Simulation summary

With r2SCAN-D4//ωB97X-D3(BJ), we obtain for gaseous Ru(N(CH3)2)F4 an energy of the quartet relative to the doublet of 4.0 kJ/mol.